First-principles data

* gallium mononitride, Be_i–Mn_Ga center, charge state +1, Cs symmetry: PBEsol at r2SCAN's lattice mean Be–N distance (defect Be to 3 N neighbours) 1.689 Å